HSE06 run on Ba3SnF2 [Cmcm], at 1 GPa finished: calculated min. direct gap = 1.390 eV, 50th-percentile optical transition energy = 2.575 eV
PBEsol+DMFT run on NbB4 [Immm] finished: maximum long-time d-shell magnetic moment in the paramagnetic phase = 0.082 Bohr magnetons, largest instantaneous d-shell magnetic moment = 1.686 Bohr magnetons, quasi-particle mass in units of the bare band mass = 1.071
TASK run on 1T-PtS2 [P-3m1, #164], +2.25% shear strain between [11-20] and [0001] (remark: doubtful) finished: hole conductivity effective mass (directional harmonic mean) = 0.537 m_0
MACE-MPA-0 (machine-learned potential) run on MnIr2Al3 [P4/mmm, #123], -1.2% biaxial strain in the (110) plane finished: volume = 13.0 Å³ per atom
HSE12 run on CsRb3Gd4Te8 [R-3m] finished: elastic constant C33 = 49.05 GPa, elastic constant C44 = 17.99 GPa, maximum site-projected spin moment = 7.076 Bohr magnetons, ν_VRH = 0.249, longitudinal sound speed in the polycrystalline material = 3.060 km/s, polycrystalline transverse sound velocity = 1.770 km/s
HSE06 run on Pt7Al [Fm-3m, #225] finished: volume = 14.9 Å³ per atom
optB86b-vdW run on IrPtRh4Ni2Al8 [Imm2] finished: calculated band gap Eg = 0.00 eV
PBEsol run on Pt2Pd3Si4 [P3m1, #156], at 10 GPa finished: DOS near EF (about ±0.2 eV) = 0.341 states/eV per atom